First-principles data

binary-encounter-Bethe (BEB) theory on G0W0 levels//ωB97X-D3(BJ) predicts that gaseous GeCl2I2 (name: dichlorodiiodogermane) (remark: not checked against measurements) has an energy of the electron-impact ionisation cross-section maximum of 60 eV.
binary-encounter-Bethe (BEB) theory on G0W0 levels//ωB97X-D3(BJ) predicts that gaseous AlBr3(NHMe2) (name: tribromo(dimethylamine)aluminium) (remark: not checked against measurements) has an energy of the electron-impact ionisation cross-section maximum of 64 eV.